Computed values

At the DFT (r2SCAN) level, a Zn atom (neighbours O at 1.85, 1.88 and 1.91 Å; nearest metal Zn at 3.04 Å; 2.62 Å from the defect) at an O vacancy (charge +2; the missing O was bonded to 1 Ga and 3 Zn; nearest metals Ga at 2.1 Å, Zn at 2.4 Å, Zn at 2.4 Å, Zn at 2.6 Å and Zn at 2.9 Å) in amorphous In-Ga-Zn-O (In:Ga:Zn = 1:3:6) (remark: not checked against measurements; a learned potential made the glass; includes a lasting rearrangement of the glass; without the cell's charged background, about 0.2 eV higher per unit of positive charge; with the core hole its sign may differ) shows an initial-state Zn 1s binding-energy shift (relative to its element's mean in the defect-free film) of 0.60 eV and an initial-state Zn 1s binding-energy shift (relative to the same atom without the defect) of 1.26 eV.

At the B2GP-PLYP-D3(BJ)//ωB97X-D3(BJ) level, the gas-phase dissociative electron attachment e⁻ + InH3(NCMe) → InH2(NCMe) + H⁻ (NCMe: acetonitrile) (remark: not checked against measurements) shows a thermochemical threshold energy at 0 K of 2.56 eV.

According to r2SCAN + Boltzmann transport with a constant mean free path, Pt2CdZn [P4/mmm, #123] (r2SCAN structure) (remark: this method missed its lab check) has an apparent carrier density from the size of the mean Hall coefficient at 295 K of 4.27 ×10²² cm⁻³ and a Hall mobility at 295 K per nm of mean free path of 1.26 cm²/(V s).

According to transition-state theory on rev-vdW-DF2//r2SCAN+rVV10, the etch step (*Si)GeF3 + HF(g) → *SiH + GeF4(g) (HF breaking the last Ge-Si back bond) on H/Si(111) at a coverage of one H on every top-layer Si atom (1.15 nm² cell) (remark: r2SCAN+rVV10 missed its lab check on barriers; a lower path may exist) has a log10 of the rate of crossing the barrier in s⁻¹ (from the gas at 1 Torr, per free site, 25 °C) of -24.2, a log10 of the rate of crossing the barrier in s⁻¹ (from the gas at 1 Torr, per free site, 250 °C) of -12.7, a log10 of the rate of crossing the barrier in s⁻¹ (from the gas at 1 Torr, per free site, 600 °C) of -6.4, a log10 of the rate constant of crossing the barrier in s⁻¹ (from the adsorbed state, 25 °C) of -19.8, a log10 of the rate constant of crossing the barrier in s⁻¹ (from the adsorbed state, 250 °C) of -6.3 and a log10 of the rate constant of crossing the barrier in s⁻¹ (from the adsorbed state, 600 °C) of 0.9.

According to ωB97M-V//ωB97X-D3(BJ), gaseous NbMe4⁻ (triplet, anion of: tetramethylniobium) (remark: the singlet is spin-contaminated, so the true gap is probably about twice this) has an electronic energy of the singlet relative to the triplet of 0.32 eV.

According to LC-ωPBE-D3(BJ)/SMD//B3LYP-D4, the aqueous cleavage of the Sn-O bond of Sn(OH)3-OZn(OH)(H2O)2 (a cluster model of an oxide of In, Ga, Zn or Sn, such as IGZO or ITO) by HCl (3 further explicit waters, etchant at 1 mol/L, its parts already together, a path on which the metal first binds the new group) (remark: this method missed its lab check; includes the metal's uptake of water; the metal may hold too few waters; forms with a further bridge, which can be much lower, were left out) has a Gibbs energy of the reactant complex relative to the separated reactants (25 °C) of -131.1 kJ/mol, a Gibbs energy of the first transition state relative to the separated reactants (Sn-Cl forms, 25 °C) of -100.1 kJ/mol, a Gibbs energy of the intermediate relative to the separated reactants (with the bond whole and a new group other than water on the metal, 25 °C) of -147.2 kJ/mol, a Gibbs energy of the second transition state relative to the separated reactants (Sn-O breaks, 25 °C) of -83.0 kJ/mol and a Gibbs energy of the product complex relative to the separated reactants (25 °C) of -113.1 kJ/mol.

According to r2SCAN+rVV10, a Hf atom (in Br2H2HfN; bonded to N and 2 Br, and to 2 O of the surface) of the adsorbed product of the step O-HfBr3* + NH3 → O-HfBr2(NH2)* + HBr (earlier: HfBr4 binds at O-H and loses Br as HBr) on (101) face of alpha-cristobalite SiO2 carrying 4.9 hydroxyls per square nanometre as single silanols (coverage 0.61 per nm²) (remark: the product may have lower forms) has a bond length Hf-N of 2.05 Å, a shortest bond length Hf-Br of 2.49 Å, a longest bond length Hf-Br of 2.55 Å, a shortest bond length Hf-O (to the surface) of 1.93 Å, a longest bond length Hf-O (to the surface) of 2.37 Å and a height above the adsorbate-free surface's top heavy atom of 1.3 Å.

According to DFT (r2SCAN), a substitutional Cu impurity at the Si site in PtSi [Pnma, #62] (remark: not checked against measurements; the crystal distorts easily, so it may depend on the cell) has a formation energy relative to that of Cu's most stable site (extreme Pt-rich limit, where a native defect costs no energy) of 0.00 eV, a formation energy relative to that of Cu's most stable site (extreme Si-rich limit, where a native defect costs no energy) of 0.25 eV and a formation energy relative to that of Cu's most stable site (chemical potentials midway between their two extremes) of 0.00 eV.

According to r2SCAN+rVV10, a Cl atom (in CH3AlCl; bonded to Al, and to Rh of the surface) of reacted AlMe2Cl (split into CH3AlCl (on Rh) and CH3 (on Rh)) on pristine rhodium (111) substrate (coverage 1.01 per nm²) (remark: other products may be lower) has a bond length Cl-Al of 2.27 Å, a bond length Cl-Rh (to the surface) of 2.45 Å and a height above the adsorbate-free surface's top heavy atom of 2.5 Å.

At the B2GP-PLYP-D3(BJ)//ωB97X-D3(BJ) level, the gas-phase dissociative electron attachment e⁻ + GeF(dmamp) → GeF + dmamp⁻ (dmamp: 1-dimethylamino-2-methyl-2-propoxo) (remark: not checked against measurements) shows a thermochemical threshold energy at 0 K of 2.92 eV.

According to DFT (r2SCAN), hydrogen interstitial close to the amorphous ZrO2/amorphous SiO2 interface (4.6 Å into the amorphous ZrO2 from interface 1, bonded to 1 O at charge +1, bonded to 3 Zr at charge -1) (remark: one site in one model; a metastable level in HSE06; the H stays a proton, with its electrons on the stack's own atoms; its depth differs with its charge; the same calculation in HSE06 missed its lab check) has a transition level above valence band of amorphous ZrO2 (0/-1) of 1.14 eV.

At the hybrid DFT (HSE06) level, free-standing monolayer 2H-WTe2 shows a computed band gap of 1.53 eV.